Compound	Space group	Case	Theory	Remark	γ_surf [J m-2]
RbBr	Pm-3m	(110) surface, 22.4 Å film	RPBE	doubtful: it includes the strain energy of another functional's geometry	0.02
FeVSb(110)	No. 216	10.2 Å film	LDA	doubtful: it includes the strain energy of another functional's geometry	2.25
NiAs-type titanium monosulfide(10-10)	-	5.6 Å film	PET-OMAD-S (machine-learned potential)	-	1.06
InAg2(11-20)	No. 160	9.1 Å film	MACE-MPA-0 (machine-learned potential)	-	0.50
tantalum phosphide (TaP)	No. 187	(11-20) slab, 8.3 Å film	LDA	doubtful: it includes the strain energy of another functional's geometry	2.86
NiCe2Si3(11-20)	No. 187	8.1 Å film	PBEsol	-	1.59
L21 MnCo2Ti(110)	-	6.2 Å film	r2SCAN	doubtful: it includes the strain energy of another functional's geometry	2.55
Sn3STe2(10-10)	No. 164	7.5 Å film	PBEsol	-	0.36
PdPtGeSi(010)	No. 11	7.2 Å film	PBEsol	-	1.50
In2SbBi(010)	No. 11	7.2 Å film	LDA	doubtful: it includes the strain energy of another functional's geometry	0.55
rock salt silver chloride(001)	-	8.2 Å film	PBE	doubtful: it includes the strain energy of another functional's geometry	0.11
TaSiC2(11-20)	No. 160	4.8 Å film	PBEsol	-	2.13
CdMgSSe(11-20)	No. 156	10.4 Å film	MS2	doubtful: it includes the strain energy of another functional's geometry	0.40
anatase hafnium oxide(100)	-	4.0 Å film	PBE	doubtful: it includes the strain energy of another functional's geometry	0.90
Sn2CGe(11-20)	No. 160	3.9 Å film	MACE-MPA-0 (machine-learned potential)	-	0.60
rock salt titanium nitride(001)	No. 225	6.3 Å film	WC	doubtful: it includes the strain energy of another functional's geometry	1.45
CdZnO2(110)	No. 123	6.8 Å film	r2SCAN+D4	-	0.77
alpha-cristobalite GeO2	P41212	(001) surface, 18.0 Å film	MACE-MPA-0+D3(BJ) (machine-learned potential)	-	1.50
Mg3P2	Pn-3m	(111) surface, 13.8 Å film	r2SCAN	-	0.48
cesium lead bromide (CsPbBr3)	No. 140	(100) slab, 16.2 Å film	PET-OMAD-S (machine-learned potential)	-	0.12
AuInTe2	R3m	(11-20) surface, 9.3 Å film	PET-OMAD-S (machine-learned potential)	-	0.16
211 MAX phase AlZr2C(11-20)	-	4.9 Å film	PET-OMat-S (machine-learned potential)	-	1.93
Bi3Ba2(010)	No. 71	11.7 Å film	revPBE+D3(BJ)	doubtful: it includes the strain energy of another functional's geometry	0.71
tantalum nitride (TaN)	No. 187	(11-20) slab, 8.7 Å film	PBE	-	3.10